Computed values

| compound | symmetry | theory | result |
|---|---|---|---|
| Ba2HoSbO6 | Fm-3m | r2SCAN meta-GGA | frequency of the uppermost O NQR line 1.22 MHz |
| Ba2IrTaO6 (barium iridium tantalum oxide) | Fm-3m, #225 | r2SCAN meta-GGA | frequency of the uppermost O NQR line 1.58 MHz |
| K2LaNpO6 (potassium lanthanum neptunium oxide) | Fm-3m, #225 | r2SCAN meta-GGA | frequency of the uppermost O NQR line 0.517 MHz |
| LiY3GeS7 | P63, #173 | r2SCAN meta-GGA | frequency of the uppermost Ge NQR line 0.997 MHz |
| Cs2NaCmI6 | Fm-3m, #225 | r2SCAN+rVV10 | frequency of the uppermost I NQR line 56.2 MHz |
| quadruple perovskite NaCu3V4O12 | - | r2SCAN meta-GGA | frequency of the uppermost O NQR line 0.654 MHz |
| cubic double perovskite Ba2ZnUO6 | - | r2SCAN meta-GGA | frequency of the uppermost O NQR line 0.445 MHz |
| elpasolite Cs2NaLaCl6 | Fm-3m | r2SCAN+rVV10 | frequency of the uppermost Cl NQR line 1.26 MHz |